DFT results

orthorhombic Cd2SnO4 in Pbam, no. 55; WC; calculated E_gap: 0.5 eV
HfZrTaS6 in Cm, sheet, 1 layer; r²SCAN+D3(BJ); cleaving energy: 0.4 J m⁻²
orthorhombic In2GaP2Sb in Imm2, no. 44, (010) face, 18.8 Å thin film; HSE06; calculated E_gap: 1.3 eV
tetragonal ordered CsCaP0.5As0.5 in P4mm, no. 99, Bi_P defect, Bi doping level: 12.5%; HSE06; unit-cell edge length a: 5.171 Å; c lattice constant: 8.274 Å; ⟨d_NN⟩ (dopant site, 4-fold coordination): 3.209 Å; change in average atomic volume: 1.909 %
rhombohedral KCrSeTe in R3m, no. 160, (11-20) face, 3.9 Å thin film; r2SCAN; mean nearest-neighbour (NN) spacing: 2.710 Å; z_max − z_min of the slab's atomic positions: 2.728 Å; shortest nearest-neighbor distance: 2.416 Å
HfSeTe in Cm, sheet, 2 layers; HSE06+D3(BJ) (remark: doubtful: this k-mesh is coarse for a metal); ionization energy: 5.1 eV
β-V2O5, Se_V defect (4-fold site), 1 of 8 replaced; GW (G0W0 from r²SCAN) (remark: doubtful); calculated largest energy gap near the Fermi level: 1.267 eV; vs expt.: undoped V2O5 (Pmmn): band gap = 2.1 eV
orthorhombic LaScC in Pmmn, no. 59, (010) face, 18.3 Å thin film; r2SCAN; average DOS within approximately ±0.2 eV of the Fermi level: 0.786 states/eV per atom
hexagonal Co3Si in P63/mmc, no. 194, Ti_Si defect, 1 of 6 replaced; mBEEF; average DOS within approximately ±0.4 eV of the Fermi level: 0.869 states/eV per atom
trigonal La3GeS2 in P-3m1, no. 164, (11-20) face, 4.2 Å thin film; r²SCAN+SOC (remark: doubtful: it includes the strain energy of another functional's geometry); surface energy per unit area: 1.0 J m⁻²
V2Ti2O7 in C2/m; HSE06; maximum spin magnetic moment on a single atom: 1.651 μ_B
orthorhombic V3W2Mo3 in Immm, no. 71, (010) face, 4.4 Å thin film; PBEsol; surface energy per unit area: 3.2 J m⁻²
Ba2CaNbO6 in C2/m, (010) surface, 11.9 Å film; MACE-MPA-0 (machine-learned potential); surface energy per unit area: 0.8 J m⁻²
tetragonal ordered In0.4Al0.6P0.2As0.8 in I-4m2, no. 119; r2SCAN; calculated largest energy gap near the Fermi level: 1.466 eV; calculated energy of the lowest unoccupied state relative to the highest occupied state: 1.466 eV
monoclinic Nb2Cr3C2 in C2/m, no. 12; r²SCAN+rVV10; heat of formation: -0.2 eV/atom
orthorhombic Mg5Rh6Te in Cmmm, no. 65, (010) face, 13.1 Å thin film; PBEsol; surface energy per unit area: 1.8 J m⁻²
fcc Ag, In_Ag defect, 1 of 27 replaced; rVV10 (remark: doubtful); average DOS within approximately ±0.4 eV of the Fermi level: 0.316 states/eV per atom
SrSn2As2 in R-3m; r2SCAN; heat of formation: -0.6 eV/atom
Ca2LuSbO6 in R-3; HSE06; calculated direct band gap: 5.901 eV
monoclinic ordered MgSi0.5Ge0.5O3 in C2/m, no. 12; PBEsol (remark: doubtful); harmonic average of the effective mass of holes over crystal directions: 2.028 m₀
trigonal Pb3Hf2SnO9 in P3m1, no. 156, N_O defect (site 2 of 3), 1 of 18 replaced; r2SCAN; total magnetization of the cell: 1 μ_B; maximum spin magnetic moment on a single atom: 0.682 μ_B
trigonal Ba6PtSb2 in P31m, no. 157; HISS; average DOS within approximately ±0.4 eV of the Fermi level: 0.706 states/eV per atom
VAu3 in P63/mmc; PBEsol+DMFT (remark: not the ground state); highest long-lived on-site d-electron moment in the paramagnetic (PM) phase: 3.125 μ_B; maximum equal-time d-shell moment: 3.333 μ_B
orthorhombic ordered Sc0.2In0.4Al0.4N in Imm2, no. 44, Cd_Al defect, 1 of 10 replaced; r²SCAN+rVV10; energy of substitution: 5.4 eV
Ge4Si5C3 in P3m1, Bi substituting for Ge (site 1 of 4), 1 in 12; HSE06; average DOS within approximately ±0.4 eV of the Fermi level: 0.075 states/eV per atom
monoclinic ordered AlAs0.5Sb0.5 in Cm, no. 8; r²SCAN+rVV10; average DOS within approximately ±0.4 eV of the Fermi level: 0.273 states/eV per atom
tetragonal Ca2IrCuN in P4/mmm, no. 123, neutral V_Ca defect, 30-atom simulation cell, with respect to the elemental phases; SG4 (remark: doubtful: it includes the strain energy of another functional's geometry); ΔE_f: 2.6 eV
monoclinic ordered CdS0.75Se0.25 in Pm, no. 6, neutral V_Cd defect (site 2 of 4), 32-atom simulation cell, with respect to the elemental phases; HSE06 (remark: doubtful: it includes the strain energy of another functional's geometry); ΔE_f: 5.3 eV
triclinic Sc2Bi3SbTe9 in P1, no. 1, neutral V_Bi defect (site 3 of 3), 30-atom simulation cell, with respect to the elemental phases; r²SCAN+D3(BJ); ΔE_f: 2.5 eV
rhombohedral Hf3Zr2V3N8 in R3m, no. 160, O_N defect (site 5 of 8), O doping level: 12.5%; PBEsol+DMFT; highest long-lived on-site d-electron moment in the paramagnetic (PM) phase: 1.843 μ_B; maximum equal-time d-shell moment: 2.382 μ_B
trigonal TiMn2S6 in P-3m1, no. 164, P_S defect (site 2 of 3), 1 of 24 replaced; rVV10; unit-cell edge length a: 3.407 Å; c lattice constant: 16.45 Å; ⟨d_NN⟩ (dopant site, 3-fold coordination): 2.368 Å; change in average atomic volume: -1.030 %
tetragonal ZrRh5Si in P4/mmm, no. 123, Pd_Rh defect (11-fold site), 1 of 20 replaced; HSE06; average DOS within approximately ±0.4 eV of the Fermi level: 0.535 states/eV per atom